Calculated properties

At the r2SCAN with HSE06's shift level, amorphous Si61Al39 oxynitride with 26% N (remark: a learned potential made the glass) shows a theoretical Eg (Tauc) of 5.50 eV and a refractive index at 633 nm of 1.713.

According to r2SCAN+rVV10, amorphous Si63Ca37 oxynitride with 52% N (remark: a learned potential made the glass) has a density (d) of 2.924 g/cm³, a Young's modulus of 125 GPa, a mean coordination of the cations of 4.79, a mean bond distance of 2.062 Å and an energy of formation ΔEf of -2.16 eV/atom.

According to r2SCAN+rVV10, glassy Zn0.77Ge0.23O1.23 (remark: a learned potential made the glass) has a density (d) of 5.264 g/cm³, a Young's modulus of 83.8 GPa, a mean coordination of the cations of 4.24, a mean bond distance of 1.936 Å and an energy of formation ΔEf of -1.63 eV/atom.

At the r2SCAN with HSE06's shift level, amorphous Si54Zn34Sr12 oxide (remark: a learned potential made the glass) shows a theoretical Eg (Tauc) of 4.49 eV and a refractive index at 633 nm of 1.628.

According to r2SCAN with HSE06's shift, glassy As17Ga6Ge11Te66 (remark: a learned potential made the glass; this method failed a lab check: Tauc gap, between like materials) has a theoretical Eg (Tauc) of 0.735 eV.

According to r2SCAN+rVV10, glassy Ba0.4Al0.35Si0.25O1.425 (remark: a learned potential made the glass) has a density (d) of 3.972 g/cm³, a Young's modulus of 56.2 GPa, a mean coordination of the cations of 5.30, a mean bond distance of 2.302 Å and an energy of formation ΔEf of -3.21 eV/atom.

At the r2SCAN with HSE06's shift level, glassy Zr0.73Y0.27OxNy (N/(N+O) = 0.24) (remark: a learned potential made the glass) shows a theoretical Eg (Tauc) of 3.50 eV and a refractive index at 633 nm of 2.308.

At the r²SCAN level, melt-quenched amorphous B29C5Co59Ga7 (remark: a learned potential made the glass) shows a density (d) of 7.877 g/cm³, a mean coordination number of 11.5, a mean bond distance of 2.338 Å and an energy of formation ΔEf of 0.0218 eV/atom.

According to r2SCAN with HSE06's shift, glassy La0.77Lu0.23O1.5 (remark: a learned potential made the glass) has a theoretical Eg (Tauc) of 4.79 eV and a refractive index at 633 nm of 2.058.

According to r2SCAN+D3, glassy As34S37.6Se28.4 (remark: a learned potential made the glass) has a per-atom formation energy of -0.0279 eV/atom.

According to r2SCAN with HSE06's shift, amorphous Sn65Si30In5 oxide (remark: a learned potential made the glass) has a theoretical Eg (Tauc) of 2.93 eV and a refractive index at 633 nm of 1.890.

According to r²SCAN, glassy Al0.79Nb0.13Ta0.08O1.71 (remark: a learned potential made the glass) has a static dielectric constant of 9.94.